1. Na2TlYCl6 (R-3): r2SCAN+rVV10 distance to the next valence band 0.77 eV